Simulation summary

[r²SCAN] Ti₂ON₂(111) surface (space group P1): E_surf = 1.23 J/m2
[r²SCAN] BaSnAs₂O₈(001) surface (space group C2/m): E_surf = 0.71 J/m2
[r²SCAN] C11b niobium disilicide(102) surface: E_surf = 1.94 J/m2
[r²SCAN] ZnBeGe₂As₄(110) surface (space group I4̄) (remark: perhaps lowered by a distortion): E_surf = 0.90 J/m2
[r²SCAN] potassium calcium iodide(131) surface (space group Cmcm): E_surf = 0.20 J/m2
[r²SCAN] Fe₁₉Si₁₂O₄₈(100) surface (space group P1̄): E_surf = 0.98 J/m2
[r²SCAN] Al₂CuTi(111) surface (space group P4/mmm): E_surf = 1.91 J/m2
[r²SCAN] PdNdSb(0001) surface (space group P6₃/mmc): E_surf = 1.19 J/m2
[r²SCAN] CdAsP(010) surface (space group Pna2₁) (remark: may be polar): E_surf = 0.64 J/m2
[r²SCAN] UAl4 (space group Imma), (100) surface: E_surf = 1.35 J/m2
[r²SCAN] Pd₂ThSi₂(114) surface (space group I4/mmm): E_surf = 1.59 J/m2
[r²SCAN] Ga₂Cr₃VC₂(101̄1) surface (space group P3m1), no spin: E_surf = 2.15 J/m2
[PBEsol] AlCoV(131) surface (space group Cmcm), no spin: E_surf = 2.47 J/m2
[r2SCAN+rVV10] KNa3Al4S6 (space group C2/m), (131) surface: E_surf = 0.57 J/m2
[r²SCAN] Ga₁₆Ge₈SeS₇(213) surface (space group I4̄): E_surf = 0.78 J/m2
[r²SCAN] Li₄C₃(100) surface (space group C2/m): E_surf = 0.77 J/m2